| Crystal | Space group | Case | Theory | Remark | Result |
|---|---|---|---|---|---|
| MoO2(acac)2 adsorbed on Mo(321) | - | acac: acetylacetonate | detailed balance with unit sticking on RPBE//rev-vdW-DF2 | the same calculation in rev-vdW-DF2 missed its lab check on binding energies; some starts fell apart, so it may be short-lived | log10 k_des (s⁻¹) at 200 °C -16.8; log10 k_des (s⁻¹) at 300 °C -10.0; log10 k_des (s⁻¹) at 400 °C -5.3 |
| reaction HfHCpCl2* → HfHCpCl* + Cl* on Hf/N-terminated HfN(100) | - | - | r2SCAN+rVV10//rev-vdW-DF2 | the same calculation in rev-vdW-DF2 missed its lab check | forward activation barrier from the adsorbed reactant 0.35 eV |
| h-BN | P63/mmc | Al on B's site next to N on B's site, at the measured lattice, charge 0, atom: N with 3 N at 1.42 to 1.50 Å, part of the defect | DFT-r2SCAN | - | net Bader charge on N in the ground state 0.01 e; shift in the QTAIM atomic charge of N from its value in the defect-free crystal 2.23 e |
| Ge dangling bond backed by two Si and one Ge near the interface of SiO2 on relaxed Si0.75Ge0.25(001) | - | 0.9 Å into the Si0.75Ge0.25 from interface 1, total charge 0, reaction: Ge• + HF → Ge-F + H | r2SCAN+rVV10 | one path at one site in one model; the released atom ends up bonded, not free; the products have a lower arrangement; not checked against measurements | formation energy of the final state from the neutral dangling bond and gas-phase HF 0.04 eV |
| Ti_2 supported on the 0.5 ML (2×1) phase of O chemisorbed in the threefold hollows of W(110) | - | lowest form found, including any reaction with the surface | RPBE | the same calculation in r2SCAN+rVV10 missed its lab check; it reacts with the surface, and a lower structure may well be missing | per-atom dissociation energy of the supported cluster into isolated adatoms 0.85 eV; excess energy per atom relative to the bulk metal -1.06 eV; per-atom atomization energy of the supported cluster, to free atoms and the bare surface 5.87 eV |
| aqueous H3PO4–H3O⁺ etching of the Si-O bond of Si(OH)2-O in the ring cluster Si(OH)2O(SiH2O)2 (model of strained SiO2) | - | 3 further explicit waters, etchant at 1 mol/L, its parts already together, associative path | LC-ωPBE-D3(BJ)/SMD//B3LYP-D4 | this method missed its lab check | activation free energy at 25 °C (largest rise from the reactants or any earlier minimum) 64.7 kJ mol⁻¹; common logarithm of the transition-state theory (TST) rate per bond per second with 1 molar pre-associated etchant at 25 °C 1.5 |
| HfZrO4 | Pc | Si on Hf's site next to a vacancy of O, on the O site with 2 Hf + 1 Zr neighbours at a mean 2.11 Å, net spin 0 μB at charge 0 and 1 μB at charge -1, in a metastable form at charge 0 | r2SCAN + one-dimensional multiphonon theory with HSE06 coupling | one vibration describes it poorly; from an extrapolated curve; near or past the s-wave limit, so it only shows fast capture; such values missed their lab check badly, and real capture can be far faster | electron-capture cross section of the 0 charge state at 300 K, direct multiphonon process 4.6e-14 cm² |
| 2H-molybdenum disulphide | P6_3/mmc, no. 194 | rhenium–hydrogen defect pair (Re_{Mo}–H_{i}), 2H polytype, at the measured lattice, charge 0, Cs symmetry, local vibrational mode: the highest of 3, mainly a stretch of S-H | DFT-HSE06 | - | mode frequency (harmonic) 2302 cm⁻¹ |
| single Mg adatom on β-Si3N4(10-10) with 4.5 NH2 and 4.5 NH per nm² | - | unreacted with the surface | DFT-PBEsol | the same calculation in r2SCAN+rVV10 missed its lab check | binding energy relative to the free atom (positive = bound) 0.26 eV |
| amorphous Ga-Zn mixed oxide with a molar Ga-to-Zn ratio of 5:1 | - | O atom (bonded to 1 Ga and 2 Zn; 3.85 Å from the defect) at an O vacancy holding two H (charge +2; as one H on metal and a hydroxyl; the missing O was bonded to 3 Ga; nearest metals Ga at 1.6 Å, Ga at 2.6 Å, Ga at 3.0 Å, Ga at 3.3 Å and Ga at 3.3 Å) | DFT-r2SCAN | not checked against measurements; a learned potential made the glass; without the cell's charged background, about 0.2 eV higher per unit of positive charge; with the core hole its sign may differ | initial-state oxygen 1s core-electron binding energy minus its mean value in the film without defects -0.12 eV; initial-state ΔBE(O 1s) vs. the same atom without the defect 0.19 eV |
| the aqueous cleavage of the Si-O bond of Si(OH)3-OAl(OH)2(H2O) (a cluster model of a silicate of Al) by HF2⁻ | - | 3 further explicit waters, etchant at 1 mol/L, associative path | PBE0-D3(BJ)/SMD//B3LYP-D4 | this method missed its lab check; the change with temperature is unreliable; the metal has fewer neighbors than in many solids, so may react far more easily than its film; the metal may hold too few waters; forms with a further bridge, which can be much lower, were left out | log10 of the pseudo-first-order Eyring rate constant per bond in s⁻¹ at 80 °C and 1 mol/L etchant 4.7 |
| amorphous oxide with a metal composition of In:Ga:Zn = 2:1:3 | - | O atom (bonded to 3 In, 1 Ga and 1 Zn; to 2 In and 1 Ga without the defect; 3.88 Å from the defect) at an O vacancy (charge +2; the missing O was bonded to 3 In and 1 Zn; nearest metals In at 2.1 Å, In at 2.4 Å, In at 2.7 Å, Zn at 2.8 Å and Zn at 3.4 Å) | DFT-r2SCAN | not checked against measurements; a learned potential made the glass; includes a lasting rearrangement of the glass; without the cell's charged background, about 0.2 eV higher per unit of positive charge; with the core hole its sign may differ | initial-state oxygen 1s core-electron binding energy minus its mean value in the film without defects -0.47 eV; initial-state ΔBE(O 1s) vs. the same atom without the defect 0.27 eV |
| H interstitial in amorphous Ga-Zn-O (Ga:Zn = 1:1) | - | charge -1, with H bonded to Ga at 1.55 Å, Zn at 2.11 Å, and 2.28 Å from the nearest O | DFT-r2SCAN | a learned potential made the glass; this method's wavenumbers just missed their lab check | harmonic ν_max of H 2022 cm⁻¹ |
| wurtzite-type Al0.67Sc0.33N doped with silicon on 4.17% of the cation sites and carbon on 4.17% of the anion sites | - | stress-free, one quasi-random Al30Sc16Si2C2N46 cell, uniform polarization reversal through the layered hexagonal structure | r2SCAN+rVV10 | - | mean anion–cation relative displacement 1.022 Å; effective anion charge averaged over the switching path -3.06 e |
| gas-phase reaction of AlH(CH3)2 with (CH3)3CNH2 giving AlH((CH3)3CNH)(CH3) and CH4 | - | - | transition-state theory with Eckart tunneling on ωB97M-V//ωB97X-D3(BJ) | this method missed its lab check on rates | log10 per-collision reaction probability (HPL, 100 °C) -7.9; log10 per-collision reaction probability (HPL, 200 °C) -7.6; log10 per-collision reaction probability (HPL, 300 °C) -7.3; log10 per-collision reaction probability (HPL, 400 °C) -7.1 |
| amorphous In-Ga oxide (In:Ga = 3:1) | - | O atom (of a hydroxyl; neighbours Ga at 1.95 Å (which has 3 O), In at 2.16 Å (5 O); H at 1.015 Å; 1.02 Å from the defect) at interstitial H (charge -1; as a hydroxyl; nearest metals Ga at 2.3 Å, In at 2.4 Å, Ga at 2.6 Å, In at 2.6 Å and In at 3.4 Å) | LAK ΔSCF on r2SCAN geometries | a learned potential made the glass; it may ionize in a larger cell; metals trap two of the electrons, and in HSE06 such forms are almost never as stable as charge +1; without the cell's charged background, about 0.2 eV higher per unit of positive charge | O 1s core-level binding energy shift relative to the O average in the defect-free film 0.45 eV |
| titanium trialuminide (TiAl3) | I4/mmm, no. 139 | vacancy-mediated migration of rhenium, starting from Re on Al's site and a vacancy of Al, whose lowest pair has Re moved to Ti's site | DFT-r2SCAN | - | Q_Bader(Re), lowest-energy state -3.76 e; local magnetic moment on Re in the most stable configuration 0 μB; relaxation volume in the lowest-energy state -7.2 Å^3; closest Re-Al contact in the lowest-energy structure 2.58 Å; closest Re-Ti contact in the lowest-energy structure 2.71 Å |
| single iron adatom at a close-packed step of Ir(100) | - | - | RPBE | the same calculation in r2SCAN+rVV10 missed its lab check on metal adatoms | E_ads(step foot) relative to the gas-phase atom (negative = exothermic) -4.862 eV |
| indium(III) nitride (InN) | - | boron replacing indium (B_{In}), charge +1, 1 unpaired electron, B relaxed off the site, no free-carrier scattering, 1e20 defects/cm³, averaged over directions | HSE06 (partly with r2SCAN force constants) + T-matrix and Boltzmann transport | the same calculation in r2SCAN missed its lab check on dopants that give free carriers; the defect's scattering is probably a little low; leaves out scattering by the defect's spin or reorientation; from a small supercell, whose images affect the defect strongly | LTC at 300 K with the defect modelled solely by changes in interatomic force constants 52.7 W m-1 K-1 |
| ligand elimination from Al(CH3CH(CH2)CH3)3* to Al(CH3CH(CH2)CH3)2* + CH3CH(CH2)CH3* on the CO-covered (7.3 per nm²) Al/Ni-terminated (110) face of NiAl | - | 1.64 nm² cell | RPBE//rev-vdW-DF2 | the barrier may be far too high, as the top wasn't joined to the reactant; any barrier to entering the layer is left out; no saddle, as the path falls straight to the products | energy of the highest point on the proposed path relative to the gas-phase reactant 2.61 eV |
| gaseous Rh(OH)3 | - | - | PW6B95-D3(BJ)//ωB97X-D3(BJ) | - | triplet energy relative to the singlet state 33.8 kJ mol⁻¹ |
| amorphous hydrogenated silicon carbide (a-SiC:H) containing 42 at.% hydrogen (Si40C44H60 model) | - | reaction Si-C + H2S → Si-SH + H-C of one molecule with one Si-C bond, at one 1.89 Å bond picked for a low product, with the attacked Si bonded to 4 C, and the leaving C to 1 H and 3 Si at angles of 84°, 113° and 116° to the bond, before the molecule comes | r2SCAN+rVV10 | the glass is a bond-switching model | Bader charge on the attacked Si atom 2.78 e; leaving C Bader charge -2.03 e |
| carbon (C) | Fd-3m, no. 227 | beryllium–beryllium defect pair (Be_{C}–Be_{C}), charge 0, spin 1, about C3v symmetry, nucleus: C with 4 C at 1.54 to 1.55 Å, 2.46 Å from the atom with the most spin, mean of 3 alike | DFT-HSE06 | - | isotropic ¹³C hyperfine coupling constant 5.81 MHz; b(¹³C) (where A∥ = a + 2b) 1.74 MHz; atomic spin population (Voronoi partitioning) 0.023 electrons; integrated s spin density inside the atomic PAW sphere 0.002 electrons; integrated p spin density inside the atomic PAW sphere 0.017 electrons |
| cadmium telluride (CdTe) | - | barium replacing cadmium (Ba_{Cd}), with the pure elements as reservoirs | r2SCAN+rVV10 with HSE06 band edges | not converged with the cell's size; not checked against measurements | defect formation energy at mid-gap -1.71 eV; stable charge state q at midgap EF 0.00 e |
| wurtzite AlN | P63mc | Na on Al's site, net spin 1 μB at charge -1 and 0 μB at charge -2 | HISS | from an extrapolated curve; such barriers missed their lab check, and real ones can be far lower | height of the crossing point above the initial-state minimum in the configuration coordinate diagram, hole capture at q = -2 0.70 eV |
| alpha-quartz germania | - | titanium replacing germanium (Ti_{Ge}), charge +1, spin 1/2, about C1 symmetry, nucleus: Ti with 4 O at 1.76 to 1.99 Å, part of the defect, 1.99 Å from the atom with the most spin | r2SCAN on HSE06 geometries | not checked against measurements; a lower, rearranged state exists | nuclear quadrupole coupling constant CQ of ⁴⁷Ti 60.2 MHz |
| H-passivated Si0.5Ge0.5(100)-2×1 surface with one H atom per dimer atom | - | band of the skeletal bend at N bonded to two C and Hf (mixed with the skeletal bend at Hf bonded to three N and Si; 3 modes per cell) at the reacting site after the step Si-H* + Hf(NEtMe)4 → Si-Hf(NEtMe)3* + HNEtMe, 1.2 nm² cell | r2SCAN+rVV10 | one random arrangement of the alloy; the product may have lower forms | ω_harm (intensity-weighted mean) 424 cm⁻¹; harmonic band position after H → D exchange 381 cm⁻¹ |
| a shorted capacitor of wurtzite Al0.67Sc0.33N (0001) between Pt(111) electrodes | - | 8 cation planes thick, ordered alloy with zigzag chains of the rarer cation, fcc Pt strained to fit the film, single domain, with 1/3 O added for each outermost cation at its top interface, polarized toward the top interface | LDA on r2SCAN+rVV10 geometries | not checked against measurements; an interface reacted; includes any change in the interface's reconstruction | uncorrected oxygen incorporation energy at the stoichiometric interface with respect to O2 at 0 K -3.47 eV per O added |
| NiSi | Pnma | Rh migration by the vacancy mechanism, starting from Rh on Si's site and a vacancy of Si, whose lowest pair has Rh moved to Ni's site, axes b < a < c | DFT-r2SCAN | - | Q_Bader(Rh), lowest-energy state -1.18 e; local magnetic moment on Rh in the most stable configuration 0.02 μB; relaxation volume in the lowest-energy state -2.9 Å^3; closest Rh-Si contact in the lowest-energy structure 2.30 Å; closest Rh-Ni contact in the lowest-energy structure 2.69 Å |
| gaseous Rh(MeCp)(CO)2 | - | name: dicarbonyl(methylcyclopentadienyl)rhodium | G0W0@ωB97X-D3(BJ)//ωB97X-D3(BJ) | not checked against measurements | binding energy of occupied level 19, counted from the highest, with levels of like energy grouped 18.7 eV; binding energy of occupied level 20, counted from the highest, with levels of like energy grouped 21.7 eV; binding energy of occupied level 21, counted from the highest, with levels of like energy grouped 22.9 eV; binding energy of occupied level 22, counted from the highest, with levels of like energy grouped 24.2 eV; binding energy of occupied level 23, counted from the highest, with levels of like energy grouped 27.3 eV; binding energy of occupied level 24, counted from the highest, with levels of like energy grouped 34.3 eV |
| bixbyite yttria | - | hafnium–hafnium defect pair (Hf_{Y}–Hf_{Y}), charge 0, on the Y site with 6 O at 2.25 to 2.33 Å, atom: O with 1 Hf at 2.02 Å and 2 Y at 2.24 to 2.30 Å, 2.0 Å from the defect | r2SCAN ΔSCF | such values missed their lab check | O 1s core-level binding energy shift from the defect-free crystal -0.18 eV; initial-state term of ΔEB(O 1s) (defective minus perfect crystal) -0.04 eV; final-state term of the O 1s CLS (referenced to the defect-free bulk) -0.14 eV |
| 4H-SiC | P63mc | Ti on Si's site next to interstitial O, 4H polytype, charge -1, spin 1/2, on the quasi-cubic site of Si, about Cs symmetry, nucleus: C with 4 Si at 1.87 to 1.89 Å, 3.5 Å from the atom with the most spin, mean of 2 alike | r2SCAN on HSE06 geometries | this charge is never the stable one; sensitive to the k-mesh; in a test radical the isotropic part was over 25% off the all-electron value | isotropic ¹³C hyperfine coupling constant 25.0 MHz; b(¹³C) (where A∥ = a + 2b) 0.80 MHz |